First-principles data

With r²SCAN+rVV10, we obtain for the Pt₄Zn₃Ga(801) surface (Pmmm) a work function of 5.05 eV. Calculations on the Ni₂Cu₃Zn₄Ga(110) surface (P4/mmm) (ISPIN = 1) with r2SCAN yield a work function of 4.80 eV.